{"compound": "diamond cubic Si", "space_group": "Fd3̄m", "system": "(Siᵢ + Au_Si) complex, charge state -1, C_3v symmetry", "method": "PBEsol at r2SCAN's lattice", "d(Si–Au) at the defect (64-atom host supercell, 1 k-point) [Å]": 2.356}